First-principles data

crystal	method	remark	result
Ge31Si19Te36S14 glass (at.%)	r2SCAN+rVV10	a learned potential made the glass	mass density 4.370 g/cm³; Young's modulus E 28.3 GPa; ⟨CN⟩ 2.99; average nearest-neighbor bond length 2.513 angstrom; E_form -0.0518 eV per atom
Sn15Te78Se7 glass (at.%)	r2SCAN+rVV10	a learned potential made the glass	mass density 5.805 g/cm³; Young's modulus E 21.3 GPa; ⟨CN⟩ 2.59; average nearest-neighbor bond length 2.879 angstrom; E_form 0.0110 eV per atom
Ge20As26Te49Se5 glass (at.%)	r2SCAN+rVV10	a learned potential made the glass	mass density 5.216 g/cm³; Young's modulus E 20.9 GPa; ⟨CN⟩ 2.70; average nearest-neighbor bond length 2.601 angstrom; E_form 0.0568 eV per atom
amorphous Ge31Te50Se19	r2SCAN+rVV10	a learned potential made the glass	mass density 5.095 g/cm³; Young's modulus E 19.5 GPa; ⟨CN⟩ 2.63; average nearest-neighbor bond length 2.587 angstrom; E_form -0.0115 eV per atom
ZrO2–Bi2O3–TiO2 glass (66.7 mol% ZrO2, 19 mol% Bi2O3, 14.3 mol% TiO2)	r2SCAN+rVV10	a learned potential made the glass	mass density 6.559 g/cm³; Young's modulus E 103 GPa; cation coordination number (mean) 6.08; average nearest-neighbor bond length 2.164 angstrom; E_form -2.96 eV per atom
non-crystalline Fe78Co12P10 (at.%)	DFT (r2SCAN)	a learned potential made the glass	mass density 7.494 g/cm³; ⟨CN⟩ 12.6; average nearest-neighbor bond length 2.569 angstrom; E_form -0.00810 eV per atom
HfO2–TiO2–Ta2O5–ZrO2 glass (57.8 mol% HfO2, 23.5 mol% TiO2, 7 mol% Ta2O5, 11.8 mol% ZrO2)	r2SCAN+rVV10	a learned potential made the glass	mass density 7.813 g/cm³; Young's modulus E 138 GPa; cation coordination number (mean) 6.28; average nearest-neighbor bond length 2.064 angstrom; E_form -3.53 eV per atom
amorphous Al45Si25Y25B5 oxynitride with 15% N	r2SCAN+rVV10	a learned potential made the glass	mass density 3.578 g/cm³; Young's modulus E 118 GPa; cation coordination number (mean) 4.74; average nearest-neighbor bond length 1.949 angstrom; E_form -2.97 eV per atom